First-principles data

1. Sc4InAlN6 [C2/m], +2% uniaxial strain along [001], other dimensions held: PBE0 computed band-gap energy 2.7 eV
2. SnNiCuPd [Pmn2_1]: MACE-MPA-0 (machine-learned potential) enthalpy of formation -0.2 eV atom⁻¹
3. ScBiO3 [R3m], at 5 gigapascals: GW (G0W0@PBEsol) computed band-gap energy 3.8 eV
4. Pt6GeSi2 [P-6]: rSCAN near-Fermi-level density of states (DOS, window half-width ≈ 0.2 eV) 0.190 states/eV per atom